Task: estimate the r2SCAN+rVV10 result for a freestanding (-111)-oriented monoclinic HfO2 (P21/c) thin film with a thickness of 6 cation layers (bare, defects per 44 Å²: 2 La on Hf and 1 V_O, dopant position: cation layer 1 (surface)) (remark: not checked against measurements).
Answer: mean effective co-ordination number of lanthanum 5.4, mean La bond distance 2.359 Å, mean La Bader charge 2.13 e, La–La NN distance 3.62 Å, d_min(La–V_O) 1.96 Å and average change in bond vectors far from the dopants 0.01 Å

Q: What does r2SCAN+rVV10 give for a Pca2_1 ZrO2 (100) slab in vacuum (6 cation layers) (polar axis c, 1×2 cell, bare, doped with 1 La for Zr and 1 interstitial H per 51 Å² cell, dopants in the middle layers) (remark: not checked against measurements)?
A: The mean effective co-ordination number of lanthanum is 6.8, the mean La bond distance is 2.399 Å, the mean La Bader charge is 2.17 e, the shortest interatomic distance between La and H is 2.65 Å and the average change in bond vectors far from the dopants is 0.06 Å.

Q: What does r2SCAN+rVV10 give for a free-standing (001) film of 6 cation layers cut from polar orthorhombic (Pca21) Hf0.5Zr0.5O2 (polar axis c, Hf and Zr in alternate planes, 1×2 cell, with 2 × (OH⁻ added on the positive face and H⁺ added on the negative face), doped with 1 La for Hf and 1 interstitial H per 53 Å² cell, dopants in the middle layers) (remark: not checked against measurements; includes a lasting rearrangement of the host)?
A: The mean effective co-ordination number of lanthanum is 6.1, the mean La bond distance is 2.382 Å, the mean La Bader charge is 2.16 e, the shortest interatomic distance between La and H is 3.19 Å and the average change in bond vectors far from the dopants is 0.14 Å.